r²SCAN predicts that PbSb2O6-type calcium metaantimonate has a theoretical density of 5.24 g/cm³, an energy above the lowest-energy combination of other phases of -78 meV/atom and a cohesion energy of 4.76 eV/atom.
r²SCAN predicts that DyNi2Si (space group Pnma) (NSP calculation) has a theoretical density of 8.57 g/cm³ and a DOS at E_F of 0.437 per eV per atom.